{"compound": "a shorted capacitor of wurtzite Al0.67Sc0.33N (0001) between Mo(110) electrodes", "system": "8 cation planes thick, ordered alloy with zigzag chains of the rarer cation, bcc Mo strained to fit the film, abrupt single-domain model, with 1/3 H added for each outermost cation at its top interface, polarized away from the top interface, planes counted from the interface that the polarization points away from", "method": "r2SCAN+rVV10", "remark": "not checked against measurements", "mean cation Bader charge in cation plane 7 [e]": 2.22, "mean cation Bader charge in cation plane 8 [e]": 2.04}
{"compound": "gaseous Co(CO)2(NO)(OH2)", "system": "name: aquadicarbonyl(nitrosyl)cobalt", "method": "ωB97M-V//ωB97X-D3(BJ)", "remark": "spin-contaminated", "Co 3d share of the orbital emptied by vertical ionization [%]": 46, "N 2p share of the orbital emptied by vertical ionization [%]": 22, "O 2p share of the orbital emptied by vertical ionization [%]": 20, "C 2p share of the orbital emptied by vertical ionization [%]": 9, "root-mean-square radius of the orbital emptied by vertical ionization [Å]": 1.6}
{"compound": "surface reaction CH3CH2OH_ads → CH2CH2OH_ads + H_ads on Ru(0001) with 9.8 × 10¹⁴ cm⁻² of preadsorbed O", "system": "1.02 nm² cell", "method": "rev-vdW-DF2", "C-H distance in the transition state (breaking bond) [Å]": 1.62, "magnitude of the transition state's imaginary frequency (rigid slab) [cm-1]": 904, "net Bader charge on the adsorbate in the transition state [e]": 0.02, "zero-point correction to the forward barrier [eV]": -0.14}
{"compound": "C", "space_group": "Fd-3m", "system": "Mg on C's site next to interstitial C, charge -1, C1 but nearly Cs symmetry, further mode above the host's phonon bands: the 3rd highest of 3, largest on a C with 4 C as neighbours", "method": "r2SCAN", "harmonic wavenumber [cm-1]": 1421}
{"compound": "rock salt Zn0.67Mg0.33O with Se on 2.08% of the anion sites", "system": "stress-free, one quasi-random Zn32Mg16O47Se cell", "method": "r2SCAN+rVV10", "effective coordination number of Se": 6.0, "mean bond length of Se [Å]": 2.342}
{"compound": "elementary step CHCNH* → CHCN* + H* at the Co/Si-terminated (110) surface of CoSi2", "method": "optB88-vdW//rev-vdW-DF2", "remark": "not checked against measurements", "reaction energy (each species adsorbed separately) [eV]": 0.00}
{"compound": "cubic ZrC", "space_group": "Fm-3m, No. 225", "system": "in tension along [111], other stresses relaxed", "method": "r2SCAN", "remark": "past the first instability in r2SCAN", "distance between the Zr-C neighbours that the load stretches most (at 32.5% tensile strain) [Å]": 2.581, "distance between the Zr-C neighbours that the load stretches most (at 35% tensile strain) [Å]": 2.600, "distance between the Zr-C neighbours that the load stretches most (at 37.5% tensile strain) [Å]": 2.619, "distance between the Zr-C neighbours that the load stretches most (at 40% tensile strain) [Å]": 2.634}
{"compound": "Co on Co(0001) by thermal ALD, CoCp2 pulse then O3 pulse", "system": "doses: 10 Pa for 2 s then 100 Pa for 10 s, with 5 s purges", "method": "a mean-field microkinetic model on optB88-vdW//rev-vdW-DF2 (worse than guessing on published processes)", "remark": "this model missed its lab check; the growth of metal is probably false, as such processes give oxides; the model has no sink for the precursor's carbon, so any that stays limits growth; self-limited growth", "net Co growth per cycle (400 °C) [atoms/nm²]": 2.2}
{"compound": "non-crystalline In2O3", "system": "In atom (bonded to 6 O; 3.50 Å from the defect) at an O vacancy (charge 0; the missing O was bonded to 3 In; nearest metals In at 1.8 Å, In at 2.0 Å, In at 2.6 Å, In at 3.5 Å and In at 3.8 Å)", "method": "LAK on r2SCAN geometries", "remark": "such values missed their lab check, which had only other elements; a learned potential made the glass; the structure isn't a minimum in HSE06", "quadrupole coupling C_Q of ¹¹⁵In [MHz]": -189}
{"compound": "initially bare Si(100), with buckled dimers (p(2×2)), after adsorbing 6.8 HCl per nm²", "system": "1.18 nm² cell", "method": "r2SCAN+rVV10", "remark": "a rebuilt layer, which a real surface needn't reach", "number of broken back bonds in the cell": 6}
{"compound": "H2 adsorbed on Al-terminated Al3Ti(110) precovered with 3.6 N(CH3)2 per nm²", "system": "1.4 nm² cell", "method": "rev-vdW-DF2", "remark": "this method missed its lab check on clean surfaces", "adsorption energy (negative if bound) [eV]": -0.08, "change in adsorption energy from the clean surface (positive if weaker) [eV]": -0.02}
{"compound": "2H-MoTe2", "system": "germanium atom occupying a molybdenum lattice site (GeMo)", "method": "HSE06", "remark": "a charge may not be stable", "lowest stable charge [e]": -2}
{"compound": "gaseous BCl(NEtMe)", "system": "name: chloro(ethylmethylamido)boron", "method": "G0W0@ωB97X-D3(BJ)//ωB97X-D3(BJ)", "remark": "not checked against measurements", "binding energy of occupied level 13 (counted from the highest, with levels of like energy grouped) [eV]": 15.6, "binding energy of occupied level 14 (counted from the highest, with levels of like energy grouped) [eV]": 16.5, "binding energy of occupied level 15 (counted from the highest, with levels of like energy grouped) [eV]": 17.6, "binding energy of occupied level 16 (counted from the highest, with levels of like energy grouped) [eV]": 20.5, "binding energy of occupied level 17 (counted from the highest, with levels of like energy grouped) [eV]": 20.5, "binding energy of occupied level 18 (counted from the highest, with levels of like energy grouped) [eV]": 22.6}
{"compound": "non-crystalline Ta72Al18N10", "system": "melt-quenched, atoms at rest", "method": "PBEsol + Kubo-Greenwood", "remark": "the same calculation in r2SCAN missed its lab check on glasses; a learned potential made the glass", "residual resistivity [μΩ cm]": 160}
{"compound": "elementary step CHCHCCHCHC* + * → CHCCHCHC* + CH* on Pt(111)", "method": "RPBE//rev-vdW-DF2", "remark": "not checked against measurements", "reaction energy (each species adsorbed separately) [eV]": -0.15}
{"compound": "the reaction CH3I* → CH3* + I* on Ni/Si-terminated NiSi(010) (axes b < a < c)", "method": "harmonic transition-state theory on r2SCAN+rVV10//rev-vdW-DF2", "remark": "the same calculation in rev-vdW-DF2 missed its lab check on barriers", "log10 of the forward rate constant in s⁻¹ (200 °C)": 5.0, "log10 of the forward rate constant in s⁻¹ (300 °C)": 6.3, "log10 of the forward rate constant in s⁻¹ (400 °C)": 7.2, "log10 of the backward rate constant in s⁻¹ (300 °C, per site at unit coverages)": -11.4, "log10 of the reaction probability per collision from the gas (300 °C)": -2.8}